Calculated properties

compound; symmetry; functional; Sommerfeld coefficient γ [mJ/(mol K²)]
Sc2TcRh; Fm-3m, no. 225; PBEsol with the coupling to phonons; 12.40